a Si dangling bond (backed by three N) near the interface of SiO2 on Si3N4, 2.0 Å into the amorphous Si3N4 from interface 1, total charge +1, reaction: Si-H → bare Si + H on a nearby anion / DFT-r2SCAN (remark: one path at one site in one model; not checked against measurements) / energy of the transition state relative to the neutral passivated site alone and a hole at the valence edge of amorphous Si3N4: 2.33 eV / energy of the final state relative to the neutral passivated site alone and a hole at the valence edge of amorphous Si3N4: 1.86 eV